{"compound": "C14H10Cl4Fe2N8", "space_group": "P21/c", "method": "r2SCAN+rVV10", "hydrogen 1s occupation number per atom": 0.6, "normalized first moment of the occupied H 1s projected density of states about the VBM [eV]": -7.45, "chlorine 3p occupation number per atom": 5.6, "normalized first moment of the occupied Cl 3p projected density of states about the VBM [eV]": -3.79}
{"compound": "thallium(III) arsenate (TlAsO4)", "space_group": "Cmcm", "method": "r2SCAN meta-GGA", "thallium 6s occupation number per atom": 0.7, "normalized first moment of the occupied Tl 6s projected density of states about the VBM [eV]": -5.61, "thallium 6p occupation number per atom": 0.7, "normalized first moment of the occupied Tl 6p projected density of states about the VBM [eV]": -3.56, "arsenic 4s occupation number per atom": 0.6, "normalized first moment of the occupied As 4s projected density of states about the VBM [eV]": -8.40}